Simulation summary

a-SiO₂ surface with OH coverage of 4.1 nm⁻², etch step (*O)3SiF + HCl(g) + H2O(g) → (*O)2SiClF + *OH + H2O(g) (HCl breaking the Si-O back bond, with H2O as the proton's relay), at the Si that starts bonded to F at 1.58, O at 1.60, O at 1.61 and O at 1.63 Å, whose 1.63 Å bond breaks, 1.45 nm² cell | HSE06-D3(BJ)//r2SCAN+rVV10 (remark: r2SCAN+rVV10 missed its lab check on barriers; a lower path may exist; one patch of a glass that a learned potential made; one site of one small amorphous model; the reference surface relaxed to a lower form; the surface is metastable, as it has a lower form) | E(TS) − E(adsorbed reactants) 1.11 eV | barrier height relative to the separated reactants 0.16 eV | transition-state energy relative to the adsorbed products 1.66 eV | overall barrier height (greatest energy of any state above any preceding one, desorption steps included) 1.11 eV